First-principles data

Crystal & Space group & Theory & Energy gap at the r²SCAN level with spin–orbit interaction [eV] \\
\hline
HgGa$_6$GeAs$_8$ & F$\bar{4}$3m, #216 & r2SCAN with spin-orbit coupling & 0.00 \\
Y$_3$SnB & Pm$\bar{3}$m, #221 & r2SCAN with spin-orbit coupling & 0.00 \\
Zn3SnGe2Sb2Te2 & I-4m2 & r2SCAN with spin-orbit coupling & 0.00 \\
AgAl4GeSb3 & P-43m & r2SCAN with spin-orbit coupling & 0.00 \\